Simulation summary

Na$_2$CoH$_2$F$_8$ (C2/m) | r2SCAN+U | N$_v$ at 300 K: 7.1e+20 cm^-3 | energy separation to the next valence band of the same spin: 0.00 eV | magnitude of the VBM offset between spin channels: 0.32 eV
Ag(HF$_2$)$_2$F$_2$ (C2/m) | r2SCAN+rVV10 | N$_v$ at 300 K: 5.1e+20 cm^-3 | energy separation to the next valence band of the same spin: 0.03 eV
CoRe$_2$O$_8$ (cobalt rhenium oxide) (P$\bar{3}$m1) | r2SCAN+U+rVV10 | N$_v$ at 300 K: 3.6e+20 cm^-3 | energy separation to the next valence band of the same spin: 0.12 eV | magnitude of the VBM offset between spin channels: 0.71 eV
BiCmTe$_3$ (R3m) | r2SCAN+rVV10 | N$_v$ at 300 K: 4.5e+19 cm^-3 | energy separation to the next valence band of the same spin: 0.00 eV | magnitude of the VBM offset between spin channels: 0.17 eV
K$_5$CrCl$_8$ (potassium chromium chloride) (Cmmm) | r2SCAN+U+rVV10 | N$_v$ at 300 K: 7.5e+20 cm^-3 | energy separation to the next valence band of the same spin: 0.01 eV | magnitude of the VBM offset between spin channels: 0.06 eV
RbPa2Br8 (P-1) | r2SCAN+rVV10 | N$_v$ at 300 K: 3.4e+20 cm^-3 | energy separation to the next valence band of the same spin: 0.26 eV
BiMn3(BO3)4 (C2) | r2SCAN+U | N$_v$ at 300 K: 2.4e+20 cm^-3 | energy separation to the next valence band of the same spin: 0.23 eV | magnitude of the VBM offset between spin channels: 0.08 eV
Na$_2$InMoF$_8$ (sodium indium molybdenum fluoride) (Cmmm) | r2SCAN+U | N$_v$ at 300 K: 8.2e+20 cm^-3 | energy separation to the next valence band of the same spin: 0.00 eV | magnitude of the VBM offset between spin channels: 2.92 eV
Na$_2$YbMoO$_4$(PO$_4$) (Ibca) | r2SCAN | N$_v$ at 300 K: 1.5e+21 cm^-3 | energy separation to the next valence band of the same spin: 0.00 eV | magnitude of the VBM offset between spin channels: 0.35 eV
BaLuFe4O7 (P21) | r2SCAN+U | N$_v$ at 300 K: 1.4e+21 cm^-3 | energy separation to the next valence band of the same spin: 0.00 eV | magnitude of the VBM offset between spin channels: 0.09 eV
Ca$_3$RhO$_6$ (calcium rhodium oxide) (R$\bar{3}$) | r2SCAN | N$_v$ at 300 K: 1e+21 cm^-3 | energy separation to the next valence band of the same spin: 0.00 eV | magnitude of the VBM offset between spin channels: 0.05 eV
Pb2EuI6 (R-3m) | r2SCAN+rVV10 | N$_v$ at 300 K: 5.5e+20 cm^-3 | energy separation to the next valence band of the same spin: 0.00 eV | magnitude of the VBM offset between spin channels: 2.27 eV
Ba$_2$Cu$_3$O$_4$F$_2$ (I4/mmm) | r2SCAN | N$_v$ at 300 K: 8.8e+19 cm^-3 | energy separation to the next valence band of the same spin: 0.98 eV | magnitude of the VBM offset between spin channels: 0.59 eV
Cr$_2$P$_5$O$_{15}$ (P2/c) | r2SCAN+U | N$_v$ at 300 K: 6.1e+20 cm^-3 | energy separation to the next valence band of the same spin: 0.00 eV
Na2UO3 (C2/m) | r2SCAN+U | N$_v$ at 300 K: 1.3e+21 cm^-3 | energy separation to the next valence band of the same spin: 0.02 eV | magnitude of the VBM offset between spin channels: 2.79 eV
Na3VP3O9N (P213) | r2SCAN+U | N$_v$ at 300 K: 6.4e+20 cm^-3 | energy separation to the next valence band of the same spin: 0.00 eV | magnitude of the VBM offset between spin channels: 1.51 eV